Computed values

According to phonons alone in r2SCAN, at 300 K, YAlSi (Cmcm, #63) has an electron MFP at 300 K from r²SCAN of 13.7 nm.

At the phonons alone in r2SCAN, at 300 K level, Ti2CP (P63/mmc) shows an electron MFP at 300 K from r²SCAN of 3.9 nm.

According to phonons alone in r2SCAN, at 300 K, C15 Laves phase BaPd2 (Fd-3m) has an electron MFP at 300 K from r²SCAN of 23.6 nm.

At the phonons alone in r2SCAN, at 300 K level, LaPd2As2 (I4/mmm) shows an electron MFP at 300 K from r²SCAN of 5.0 nm.

According to phonons alone in r2SCAN, at 300 K, ordered Zr$_{0.5}$Ti$_{0.5}$N (R$\bar{3}$m, #166) has an electron MFP at 300 K from r²SCAN of 3.7 nm.

At the phonons alone in r2SCAN, at 300 K level, FeB-type YCu (Pnma) shows an electron MFP at 300 K from r²SCAN of 5.1 nm.

At the phonons alone in r2SCAN, at 300 K level, Ca$_{2}$Zn$_{2}$I (P6$_{3}$/mmc, #194) shows an electron MFP at 300 K from r²SCAN of 6.9 nm.

According to phonons alone in r2SCAN, at 300 K, Ti$_{3}$ZnN (Cmcm, #63) has an electron MFP at 300 K from r²SCAN of 3.5 nm.